BaAu<sub>2</sub>GaSn [#129] by r²SCAN → electrons per atom (filled shells, Ba 5p) 6.0, band centre from the Fermi level (filled shells, Ba 5p) -13.74 eV, electrons per atom (filled shells, Au 5d) 9.6, band centre from the Fermi level (filled shells, Au 5d) -4.92 eV, electrons per atom (filled shells, Ga 4s) 1.5, band centre from the Fermi level (filled shells, Ga 4s) -6.39 eV
K<sub>2</sub>AcReN<sub>4</sub> [#82] by r²SCAN → electrons per atom (filled shells, Re 5d) 4.5, band centre from the valence band top (filled shells, Re 5d) -3.91 eV, electrons per atom (filled shells, N 2p) 4.1, band centre from the valence band top (filled shells, N 2p) -1.92 eV
RhGeS<sub>3</sub> [#12] by r²SCAN+rVV10 → electrons per atom (filled shells, Rh 4d) 8.0, band centre from the valence band top (filled shells, Rh 4d) -2.57 eV, electrons per atom (filled shells, Ge 4s) 1.2, band centre from the valence band top (filled shells, Ge 4s) -11.02 eV, electrons per atom (filled shells, Ge 4p) 2.2, electrons per atom (filled shells, S 3p) 4.4
C<sub>22</sub>H<sub>28</sub>N<sub>2</sub>O<sub>4</sub> [#2] by r²SCAN+rVV10 → electrons per atom (filled shells, N 2p) 3.5, band centre from the valence band top (filled shells, N 2p) -4.08 eV